| compound | space group | system | theory | remark | result |
|---|---|---|---|---|---|
| one Li atom on free-standing monolayer 1H-TaS2 with one Ta vacancy | - | where it lands, in a periodic sheet of 47 atoms | rev-vdW-DF2 | - | WF, atom side 5.52 eV |
| isolated slab with 8 metal-atom layers built from bulk ferroelectric Pca21 ZrO$_2$ in the (111) orientation | - | polar axis ∥ c, adsorbate-free | r2SCAN+rVV10 | not checked against measurements | cation Bader charge averaged over cation layer 1 (layer 1 at the positive polar face) 2.64 e; cation Bader charge averaged over cation layer 2 (layer 1 at the positive polar face) 2.68 e; cation Bader charge averaged over cation layer 3 (layer 1 at the positive polar face) 2.68 e; cation Bader charge averaged over cation layer 4 (layer 1 at the positive polar face) 2.68 e; cation Bader charge averaged over cation layer 5 (layer 1 at the positive polar face) 2.68 e; cation Bader charge averaged over cation layer 6 (layer 1 at the positive polar face) 2.68 e |
| amorphous In-Ga-Zn-O (In:Ga:Zn = 5:1:3) | - | In atom (bonded to 6 O; 2.57 Å from the defect) at interstitial H (charge +1; as a hydroxyl; nearest metals Zn at 2.3 Å, Zn at 2.6 Å, In at 2.6 Å, In at 2.6 Å and Ga at 2.8 Å) | r²SCAN | such values missed their lab check, which had only other elements; a learned potential made the glass | ¹¹⁵In NMR quadrupolar coupling parameter C_Q -157 MHz; electric-field-gradient (EFG) asymmetry η 0.86 |
| Si(111):H with one H per top Si | - | etch step (*Si)SiH2F + HF(g) → *SiH + SiH2F2(g) (HF breaking the last Si-Si back bond), surface unit cell of 1.15 nm² | ωB97M-V//r2SCAN+rVV10 | not checked against measurements | E$_{ads}$ before reaction (negative = bound) -0.29 eV; overall reaction energy, separated reactants to separated products -1.32 eV; reaction energy before product desorption, relative to the separated reactants -1.44 eV; energy change on desorption of the gaseous product 0.12 eV |
| Mo | Im-3m, no. 229 | tensile axis [111], superimposed isotropic tension held at 2 GPa, remaining stresses relaxed, with the hydrostatically expanded crystal as the stress and strain reference | RPBE | - | true tensile stress at 15% strain 22.5 GPa; true tensile stress at 17.5% strain 24.9 GPa; true tensile stress at 20% strain 26.8 GPa |
| reaction Rh(acac)3(g) + 6 chd(g) → Rh(s) + 11/2 C6H6(g) + 6 CH3C(CH2)OH(g) | - | acac: acetylacetonate, chd: 1,3-cyclohexadiene | ωB97M(2) with measured sublimation enthalpies | the same calculation in ωB97M-V missed its lab check | Δ$_r$H(298 K) -1.15 eV |
| N3≡Si• dangling bond near the Si$_3$N$_4$/GaN polar-face interfaces | - | 1.0 Å into the amorphous Si3N4 from interface 2, the N face, (000-1), of GaN against Si3N4, total charge 0, reaction: Si• + H2 → Si-H + H | r²SCAN | one path at one site in one model; the products have a lower arrangement; not checked against measurements | reverse activation energy 0.13 eV; reaction energy ΔE$_r$ (E$_{FS}$ − E$_{IS}$) 0.43 eV |
| AuLa | Cmcm, no. 63 | r²SCAN meta-GGA geometry, axes labelled b, c, a from longest to shortest | HSE | - | ballistic conductance per unit area across the (111) plane 0.439 ×10¹⁵ S/m² |
| gas-phase electron-impact dissociative ionization CN + e⁻ → N⁺ + C + 2e⁻ | - | parent molecule: cyano radical | ωB97M-V//ωB97X-D3(BJ) | not checked against measurements | 0 K thermochemical threshold energy 21.99 eV |
| hydroxylated (0001) surface of α-quartz SiO$_2$ (geminal silanols, 9.7 OH/nm²) | - | ordered monolayer of the aminosilane C22H49NSi (O-H* + R-SiMe2(NMe2) → O-SiMe2R* + HNMe2, R = octadecyl), 2.44 molecules/nm², 2 per cell | rev-vdW-DF2 | - | number of gauche dihedrals in the tail chains 0 per cell; average number of bonds formed with the substrate 1 per molecule; average distance from the adsorbate's Si to the surface O atoms it is bonded to 1.70 Å |
| gas-phase reaction Ru(iPr-amd)2(CO)2 + NH3 → Ru(NH2)(iPr-amd)(CO)2 + HiPr-amd | - | iPr-amd: N,N'-diisopropylacetamidinato | PBE0-D3(BJ) | - | absolute value of the TS imaginary frequency 753 cm^-1; internuclear distance of the partially broken N-H bond in the activated complex 1.306 Å; internuclear distance of the partially broken Ru-N bond in the activated complex 3.301 Å; d(N-H) of the forming bond in the transition state 1.222 Å; d(Ru-N) of the forming bond in the transition state 2.112 Å |
| amorphous Al$_2$O$_3$ surface with an OH density of 7.2 nm⁻² | - | MoO2Cl2 adsorbed on a full inhibitor layer of chlorotrimethylsilane (bound by SiMe3Cl + H* → SiC3H9* + HCl; 2.7 per nm²), less one molecule per cell,, 1.11 nm² surface unit cell | r2SCAN+rVV10 | not checked against measurements; one patch of a glass that a learned potential made; the slab has a lower form | non-dissociative adsorption energy (negative if bound) -1.19 eV |